Calculated properties

intermediate of the gas-phase ligand exchange Rh(MeCp)(chd) + Al(CH3)3 → Rh(CH3)(chd) + Al(MeCp)(CH3)2, singlet, with both the old and the new bonds; chd: 1,3-cyclohexadiene
functional: ωB97X-D3(BJ)
Al–C separation for the bond created by the reaction: 2.16 angstrom
Al-C Mayer bond order (bond formed by the reaction): 0.76